Calculations on Ag2CdSnSeS3 (Cm) with r2SCAN+rVV10 yield a shear modulus G of 13 GPa and an E of 36 GPa.
With r2SCAN, we obtain for Y2Cu2Hg (Cmmm) a shear modulus G of 29 GPa and an E of 78 GPa.
Calculations on Y5Ga2Sb2 (Cmce) with r2SCAN+rVV10 yield a shear modulus G of 36 GPa and an E of 93 GPa.
Calculations on SiTe (Pnma) with r2SCAN+D4 yield a shear modulus G of 13 GPa and an E of 33 GPa.
Calculations on Ca2ZrO4 (Pbca) with r2SCAN yield a shear modulus G of 64 GPa and an E of 165 GPa.
Calculations on Mg2HgSe3 (Cmc2_1) with r2SCAN yield a shear modulus G of 16 GPa and an E of 43 GPa.
Calculations on Er2O2Te (C2/c) with r2SCAN yield a shear modulus G of 31 GPa and an E of 81 GPa.
With r2SCAN+U, we obtain for SrNi2(AsO4)2 (I4_1cd) a shear modulus G of 54 GPa and an E of 139 GPa.
With r2SCAN, we obtain for HfMnGe (P-62m) a shear modulus G of 83 GPa and an E of 203 GPa.
With r2SCAN+rVV10, we obtain for Ho2O2(SO4) (holmium oxysulfate) (C2/c) a shear modulus G of 59 GPa and an E of 156 GPa.
Calculations on Ti3Nb3Sn2 (R32) with r2SCAN yield a shear modulus G of 36 GPa and an E of 100 GPa.
Calculations on chalcopyrite BeSnAs2 with r2SCAN yield a shear modulus G of 47 GPa and an E of 114 GPa.
Calculations on Cu3Sc3Te8 (R-3m) with r2SCAN yield a shear modulus G of 13 GPa and an E of 36 GPa.
With r2SCAN, we obtain for Ce2CoSi2 (C2/m) a shear modulus G of 43 GPa and an E of 106 GPa.
Calculations on O3-NaTiO2 (R-3m) with r2SCAN+U yield a shear modulus G of 72 GPa and an E of 179 GPa.
With r2SCAN+rVV10, we obtain for Nb4GaC3 (P6_3/mmc) a shear modulus G of 153 GPa and an E of 377 GPa.
With r2SCAN, we obtain for MnCu (P4/mmm) a shear modulus G of 51 GPa and an E of 134 GPa.
Calculations on Pd3Cu13 (P4/mmm) with r2SCAN yield a shear modulus G of 55 GPa and an E of 148 GPa.
Calculations on Nd6IrO12 (R-3) with r2SCAN yield a shear modulus G of 60 GPa and an E of 158 GPa.
With r2SCAN+rVV10, we obtain for Na2Pb3S4 (C2/m) a shear modulus G of 15 GPa and an E of 37 GPa.
With r2SCAN+rVV10, we obtain for Mg2ZnTe3 (Cc) a shear modulus G of 16 GPa and an E of 43 GPa.
With r2SCAN, we obtain for Nd5AsSe4 (Immm) a shear modulus G of 38 GPa and an E of 97 GPa.
Calculations on WTeSe (P-3m1) with r2SCAN+D4 yield a shear modulus G of 33 GPa and an E of 79 GPa.
Calculations on karrooite (magnesium dititanate) (Cmcm) with r2SCAN yield a shear modulus G of 79 GPa and an E of 207 GPa. Experimentally, MgTi2O5 (Cmcm) has a Young's modulus of 250 GPa (298 K).